## B19 TiNi (Pmma)
r²SCAN results
density of electronic states g(E) within roughly 0.4 eV on either side of the Fermi level: 0.914 states/eV per atom
free-carrier plasma energy averaged over all directions: 4.193 eV
product of resistivity and electron mean free path, averaged over directions: 10.42 10⁻¹⁶ Ω m²

## trigonal Co$_{2}$Ni (P-3m1, no. 164)
r²SCAN results
density of electronic states g(E) within roughly 0.4 eV on either side of the Fermi level: 0.940 states/eV per atom
electron spin polarization in an energy window around E$_{F}$: -70.87 %
highest zone-center phonon frequency of the computed cell: 265.9 cm⁻¹
maximum local spin moment: 1.893 μ_B

## orthorhombic ScCoPtAg (Pmmm, no. 47)
PBEsol results
density of electronic states g(E) within roughly 0.4 eV on either side of the Fermi level: 0.781 states/eV per atom
electron spin polarization in an energy window around E$_{F}$: -74.15 %
highest zone-center phonon frequency of the computed cell: 274.3 cm⁻¹
maximum local spin moment: 0.946 μ_B

## monoclinic Ca$_{3}$Pb$_{6}$BiSb$_{2}$ (C2/m, no. 12), lattice parameters set to Ca$_{3}$In$_{6}$BiSb$_{2}$ values
HSE06 results
density of electronic states g(E) within roughly 0.4 eV on either side of the Fermi level: 0.426 states/eV per atom